CrFeAlB2 in Amm2 by DFT-r2SCAN => elastic stiffness constant C44 162 GPa, elastic stiffness constant C55 141 GPa, elastic stiffness constant C66 205 GPa
LaPd4CuGa2 in R-3m by DFT-r2SCAN => width of the photon-energy range with hyperbolic dispersion 0.00 eV, ⟨ε2^inter⟩ (800–2500 nm) 45
PdRhTe6 in R-3 by r²SCAN+rVV10 => electronic density of states N(EF) with SO coupling 0.54 per eV per atom
C10H13BrO4S in P-1 by r²SCAN+rVV10 => effective mass of holes in a direction inclined at 10° to [111] 5.4 mₑ, hole mass 5° off the a-axis 15 mₑ, effective mass of holes in a direction inclined at 9° to [01−1] 40 mₑ
IrCdTlH6 in P312 by r²SCAN shifted to the HSE06 gap+SOC => static refractive index n(0) 2.35, high-frequency dielectric constant 5.53, refractive index at a wavelength of 589 nm 2.49, long-wavelength birefringence 0.048, birefringence Δn at 589 nm 0.063, direct absorption onset at α = 1 μm⁻¹ 3.41 eV
AgGaSnS4 in I-4 by r²SCAN+rVV10 => EFG Vzz (Sn) -1.84 ×10²¹ V/m², EFG asymmetry (Sn) 0.00, EFG Vzz (S) -11.5 ×10²¹ V/m², EFG asymmetry (S) 0.94, magnitude of the S quadrupole coupling constant 19.3 MHz, max. NQR freq. (S) 11.0 MHz
YScCu2Si2 in P-3m1 by DFT-r2SCAN => interband imaginary permittivity ε″ at 3 eV 8.3, interband imaginary permittivity ε″ at 5 eV 10
CuMnIrS4 in Imma by DFT-r2SCAN => Cu 3d electron count per atom (filled states) 9.6, normalized first moment of the occupied Cu 3d projected density of states about EF -2.43 eV, Mn 3d electron count per atom (filled states) 5.3, normalized first moment of the occupied Mn 3d projected density of states about EF -3.76 eV, Ir 5d electron count per atom (filled states) 7.5, normalized first moment of the occupied Ir 5d projected density of states about EF -3.07 eV
K4AuHCl2 in P2/m by DFT-HSE06 => computed smallest direct gap 3.53 eV, computed Eg^SOC 3.42 eV, computed min. direct gap (incl. SOC) 3.42 eV
Ba2PdH4 in Pnma by r²SCAN shifted to the HSE06 gap => na(589 nm) 2.82, b-axis refractive index at 589 nm 2.94, refractive index at 589 nm for light polarized along c 2.77
HgAl2Te3Se in P1 by r²SCAN+SOC => r2SCAN band gap with spin-orbit coupling 1.36 eV
Ac3FeO6 in Cmc21 by r²SCAN+U => density of states effective mass for electrons 1.4 mₑ, effective DOS Nc (T = 300 K) 4.1e+19 cm⁻³, spacing of the two lowest conduction bands in the spin channel of the CBM 0.10 eV, separation between the spin-up and spin-down conduction band minima 0.50 eV, effective mass (holes) 6.8 mₑ, DOS effective mass m*_DOS (holes) 5.2 mₑ